DFT results

formula; space group; system; method; remark; result
bcc Fe; Im-3m, #229; +3% isotropic strain within the (001) plane; EAM (force field); -; "E_strain 14.28 meV/atom; mean biaxial stress (tension positive) 6.560 GPa"
trigonal CdHgSe4Zn2; P3m1, #156; +1% isotropic strain within the (0001) plane; Stillinger-Weber (force field); -; "E_strain 1.860 meV/atom; mean biaxial stress (tension positive) 1.183 GPa"
B1 SeSr; -; +2.4% strain along the [001] axis, no transverse cell relaxation; SevenNet-0 (machine-learned potential); -; "E_strain 4.262 meV/atom; tension-positive uniaxial stress 1.676 GPa"
hexagonal MoS4W; P-6m2, #187; +3% biaxial strain parallel to (0001), zero out-of-plane strain; GFN1-xTB (tight binding); doubtful: it relaxed to a cell whose proportions differ from the given one's by over 8%; "E_strain 20.04 meV/atom; mean biaxial stress (tension positive) 5.848 GPa"
orthorhombic Al2As3In4P3; Pmm2, #25; -3% biaxial strain parallel to (001), zero out-of-plane strain; GGA-PBEsol; -; "E_strain 22.56 meV/atom; mean biaxial stress (tension positive) -5.134 GPa"
HfS2Se2Sn; -; freestanding sheet, uniaxially strained by +1.5% along a shortest lattice vector, transverse dimensions unchanged; GGA-PBE; -; "E_strain 1.790 meV/atom; σ2D (uniaxial, tensile positive) 0.993 N/m"
orthorhombic N2OSi2; Cmc21, #36; uniaxial strain ∥ [001]: -1%; GGA-PBE; -; "E_strain 1.231 meV/atom; tension-positive uniaxial stress -3.031 GPa"
orthorhombic SSn; Pnma, #62; -2.4% biaxial strain parallel to (010), zero out-of-plane strain; GGA-PBEsol; -; "E_strain 7.804 meV/atom; mean biaxial stress (tension positive) -2.329 GPa"
BaYbPBr; R3m; -3.6% uniaxial strain along [0001]; GGA-PBE; 4f levels left out; "E_strain 5.018 meV/atom; tension-positive uniaxial stress -1.342 GPa"
monoclinic Cd3In2O8Si; Cm, #8; +2% isotropic strain within the (100) plane; MACE-MPA-0 (machine-learned potential); -; "E_strain 4.742 meV/atom; mean biaxial stress (tension positive) 2.682 GPa"
orthorhombic GeNi2Si; Pmc21, #26; +3% biaxial strain parallel to (001), zero out-of-plane strain; GGA-PBE; doubtful: it includes the strain energy of another functional's geometry; E_strain -9.457 meV/atom
tetragonal Cd2SeTe; P-4m2, #115; +3% biaxial strain parallel to (001), zero out-of-plane strain; GGA-PBEsol; doubtful; E_strain 15.01 meV/atom
orthorhombic CdSSeZn; Pmm2, #25; +2.25% biaxial strain parallel to (100), zero out-of-plane strain; r²SCAN; -; "E_strain 10.69 meV/atom; mean biaxial stress (tension positive) 3.030 GPa"
CSnTi2 MAX phase; -; +2.25% shear deformation between [11-20] and [1-100]; r²SCAN; -; "E_strain 2.174 meV/atom; shear stress 2.120 GPa"
rhombohedral MoSTe; R3m, #160; +2% strain along the [1-100] axis, no transverse cell relaxation; r2SCAN+D3(BJ); -; "E_strain 4.463 meV/atom; tension-positive uniaxial stress 3.318 GPa"
wurtzite OZn; P63mc, #186; -0.75% isotropic strain within the (0001) plane; PW91; -; "E_strain 1.358 meV/atom; mean biaxial stress (tension positive) -1.469 GPa"
2H-Se2W; -; uniaxial strain ∥ [11-20]: +1%; GFN1-xTB (tight binding); -; "E_strain 1.022 meV/atom; tension-positive uniaxial stress 1.709 GPa"
CsSnBrI2 perovskite; P4/mmm; +0.75% biaxial strain in the (001) plane; rev-vdW-DF2; -; "E_strain 0.714 meV/atom; mean biaxial stress (tension positive) 0.321 GPa"
tetragonal Al2CoCu; P4/mmm, #123; uniaxial strain ∥ [100]: -0.75%; SevenNet-0 (machine-learned potential); -; "E_strain 0.170 meV/atom; tension-positive uniaxial stress -0.583 GPa"
monoclinic Ag4Br5Na; C2/m, #12; +0.8% isotropic strain within the (001) plane; GFN1-xTB (tight binding); -; "E_strain 0.442 meV/atom; mean biaxial stress (tension positive) 0.365 GPa"
anatase-type O2Zr; -; +3% strain along the [001] axis, no transverse cell relaxation; WC; -; "E_strain 8.599 meV/atom; tension-positive uniaxial stress 6.385 GPa"
monoclinic C4Ge3Si5; Pm, #6; +2.4% isotropic strain within the (100) plane; r²SCAN; doubtful; E_strain 9.720 meV/atom
tetragonal Ba2Cu3O8Y; P4/mmm, #123; +2% biaxial strain parallel to (001), zero out-of-plane strain; PET-OMat-S (machine-learned potential); -; "E_strain 10.33 meV/atom; mean biaxial stress (tension positive) 6.149 GPa"
rhombohedral BaHfN2; R3m, #160; +2.4% isotropic strain within the (0001) plane; LDA; -; "E_strain 13.37 meV/atom; mean biaxial stress (tension positive) 4.566 GPa"
orthorhombic AuCuSn8; C222, #21; uniaxial strain ∥ [100]: +2%; GGA-PBEsol; -; "E_strain 1.762 meV/atom; tension-positive uniaxial stress 1.315 GPa"
monoclinic AsGaInP; Pm, #6; -1.2% isotropic strain within the (100) plane; optB88-vdW; -; "E_strain 2.150 meV/atom; mean biaxial stress (tension positive) -1.144 GPa"
B20 CoSi; P213, #198; +1% biaxial strain parallel to (001), zero out-of-plane strain; PET-OMat-S (machine-learned potential); -; "E_strain 3.320 meV/atom; mean biaxial stress (tension positive) 4.761 GPa"
orthorhombic BaO6SrZr2; Amm2, #38; +1% isotropic strain within the (001) plane; MACE-MPA-0 (machine-learned potential); -; "E_strain 2.584 meV/atom; mean biaxial stress (tension positive) 2.695 GPa"
orthorhombic B6Mo5; Cmmm, #65; +3% isotropic strain within the (001) plane; GGA-PBEsol; -; "E_strain 32.39 meV/atom; mean biaxial stress (tension positive) 16.97 GPa"
monoclinic Cd3Ga2O8Sn; Cm, #8; +2.4% isotropic strain within the (001) plane; SevenNet-0 (machine-learned potential); -; "E_strain 7.638 meV/atom; mean biaxial stress (tension positive) 3.798 GPa"
MgSc2C2; P-6m2; +0.5% biaxial strain in the (0001) plane; revTPSS; -; "E_strain 0.347 meV/atom; mean biaxial stress (tension positive) 1.170 GPa"
monoclinic GeSi2; C2/m, #12; uniaxial strain ∥ [100]: +1.5%; GFN1-xTB (tight binding); -; "E_strain 1.614 meV/atom; tension-positive uniaxial stress 1.502 GPa"